Within r2SCAN, As_N–Ca_Ga in GaN (gallium nitride) (net charge +3 e) (remark: such values missed their lab check) is found to have a N 1s XPS binding energy shift from the pristine host (initial-state approximation, one atom 1.6 Å away from the defect center) of 1.31 eV, a N 1s XPS binding energy shift from the pristine host (initial-state approximation, one atom 1.8 Å away from the defect center) of 2.02 eV, a N 1s XPS binding energy shift from the pristine host (initial-state approximation, one atom 2.3 Å away from the defect center) of -0.05 eV, a N 1s XPS binding energy shift from the pristine host (initial-state approximation, one atom 3.5 Å away from the defect center) of 1.68 eV, an initial-state N 1s core-level binding-energy shift relative to the perfect crystal (single atom 3.6 Å from the defect center, lower value of the 2 inequivalent sites at that distance) of 1.32 eV and a N 1s BE(defective) − BE(pristine), initial state only, single atom, higher-valued of 2 kinds of site at 3.6 Å from the defect centre of 1.48 eV.